Computed values

Hg2Be3S5 (space group R3m) was studied in r²SCAN+D4, where its electron effective mass equals 0.23 electron masses.

Within rVV10, Cl2MgO2Sn2 (space group No. 12) is found to have an electron effective mass of 0.42 electron masses.

Within HLE16, Al2CN2O2 (space group No. 194) is found to have an electron effective mass of 1.81 electron masses.

Bi4S3Te3 (space group No. 31) was studied in r²SCAN+D3(BJ), where its electron effective mass equals 0.29 electron masses.

Within PBEsol+D3(BJ), AgN2NaO6 (space group No. 148) is found to have an electron effective mass of 2.31 electron masses.

Within r²SCAN, Ca3Cl8Sr (space group No. 221) is found to have an electron effective mass of 0.77 electron masses.

Ba4S8SiSn (space group No. 6) was studied in r²SCAN+SOC, where its electron effective mass equals 0.77 electron masses.

BaMgS2O8 (space group R-3) was studied in MN12-L, where its electron effective mass equals 0.48 electron masses.

Ag3F3O3W (space group No. 146) was studied in HSE, where its electron effective mass equals 0.64 electron masses.

Within r²SCAN, Cd2GeS4 (space group No. 82) is found to have an electron effective mass of 0.23 electron masses.

Within GGA-PBEsol, Cl6CsMg2Rb (space group No. 225) is found to have an electron effective mass of 0.36 electron masses.

Tl2Pb2S3 (space group C2/m) was studied in r²SCAN+rVV10, where its electron effective mass equals 0.21 electron masses.

aluminium niobate (space group No. 13) was studied in LDA, where its electron effective mass equals 1.36 electron masses.

Cd3SSeTe (space group No. 8) was studied in HISS+SOC, where its electron effective mass equals 0.13 electron masses.

Within HSE06+D3(BJ), ClFISc (space group No. 160) (remark: doubtful) is found to have an electron effective mass of 1.10 electron masses.

Within GGA-PBEsol, Ag2InGaO4 (space group Pmma) is found to have an electron effective mass of 0.30 electron masses.

Within rVV10, Hf2S6Sn (space group No. 12) is found to have an electron effective mass of 0.55 electron masses.

Cu2In4PSbTe4 (space group No. 21) was studied in HSE, where its electron effective mass equals 0.06 electron masses.

Within GGA-PBEsol, LiLuOS (space group P4/nmm) is found to have an electron effective mass of 0.36 electron masses.

Ge3N8SiSn2 (space group No. 160) was studied in optB88-vdW, where its electron effective mass equals 0.27 electron masses.

Within GGA-PBEsol, Na2SiSO6 (space group R3) is found to have an electron effective mass of 0.61 electron masses.

Be2Li3NaSTe3 (space group No. 8) was studied in r²SCAN+rVV10, where its electron effective mass equals 0.73 electron masses.

BrCsLi2Te (space group No. 107) was studied in LDA (remark: doubtful), where its electron effective mass equals 0.34 electron masses.

Within GGA-PBEsol, GaI5Na4 (space group No. 12) (remark: doubtful) is found to have an electron effective mass of 0.51 electron masses.